r²SCAN+rVV10 predicts that a sheet of Ni2SnTe2 (space group P63/mmc) (3 layers) has a density of states N(E) averaged over approximately EF ± 0.2 eV of 0.589 states/eV per atom.
r²SCAN+SOC predicts that the (100) tetragonal VNb2HfC4 surface (space group I4/mmm) (8.9-Å-thick slab) has a density of states N(E) averaged over approximately EF ± 0.2 eV of 0.302 states/eV per atom.
TM predicts that V3WAl2C2 (space group P3m1) has a density of states N(E) averaged over approximately EF ± 0.2 eV of 0.545 states/eV per atom.
GGA-PBEsol gives a (110) slab of Pt8V (around 12 Å in thickness) a density of states N(E) averaged over approximately EF ± 0.2 eV of 1.075 states/eV per atom.